Calculated properties

When Ti4VCN4 (space group Immm) (-0.5% isotropic strain within the (001) plane) is calculated with PET-OMAD-S (machine-learned potential), the strain energy per atom is 0.812 meV per atom and the average in-plane stress (tensile positive) is -2.828 GPa.

We ran CHGNet 0.3.0 (machine-learned potential) on AlBP2 (space group Pm) (-0.5% uniaxial deformation along [001]) and found that its strain energy per atom is 0.116 meV per atom and its σ_uniaxial (tensile > 0) is -0.449 GPa.

When Ga5AlP3As3 (space group Cm) (+2% uniaxial deformation along [100]) is calculated with GFN1-xTB (tight binding), the strain energy per atom is 1.937 meV per atom and the σ_uniaxial (tensile > 0) is 1.371 GPa.

When nitratine (sodium nitrate) (space group R-3c) ((0001)-plane biaxial strain: +2.4%, cell clamped out of plane) is calculated with GGA-PBEsol, the strain energy per atom is 2.465 meV per atom and the average in-plane stress (tensile positive) is 1.786 GPa.

We ran GGA-PBE on Mg2SnSiO6 (space group R3) (+1.5% biaxial strain in the (0001) plane) and found that its strain energy per atom is 5.630 meV per atom and its average in-plane stress (tensile positive) is 6.056 GPa.

We ran GGA-PBEsol on SnSiO4 (space group C2) (+1% uniaxial deformation along [001]) and found that its strain energy per atom is 0.048 meV per atom and its σ_uniaxial (tensile > 0) is 0.278 GPa.

When K3TaNb2O9 (space group Cmmm) (+1% uniaxial deformation along [010]) is calculated with PET-OMat-S+D3(BJ) (machine-learned potential), the strain energy per atom is 1.045 meV per atom and the σ_uniaxial (tensile > 0) is 2.560 GPa.

When Y2ZnO4 (space group R3m) (-4.5% isotropic strain within the (11-20) plane) is calculated with PET-OMat-S (machine-learned potential), the strain energy per atom is 24.45 meV per atom and the average in-plane stress (tensile positive) is -5.537 GPa.

We ran LDA on luzonite-type InGa3As4 (+1.2% isotropic strain within the (001) plane) (remark: doubtful: it includes the strain energy of another functional's geometry) and found that its strain energy per atom is 3.719 meV per atom.

We ran rigid-ion Morse (force field) on zinc metastannate (ZnSnO3) (space group R3c) (-2.4% isotropic strain within the (0001) plane) and found that its strain energy per atom is 13.85 meV per atom and its average in-plane stress (tensile positive) is -8.631 GPa.

We ran MACE-MPA-0+D3(BJ) (machine-learned potential) on trigonal Se (space group P3221) (+2% uniaxial strain along [0001]) (remark: doubtful: it relaxed to a cell whose proportions differ from the given one's by over 8%) and found that its strain energy per atom is 1.057 meV per atom and its σ_uniaxial (tensile > 0) is 0.593 GPa.

When CdZn5S6 (space group R3m) (+2% strain along [0001], no Poisson relaxation) is calculated with Stillinger-Weber (force field), the strain energy per atom is 2.769 meV per atom and the σ_uniaxial (tensile > 0) is 2.029 GPa.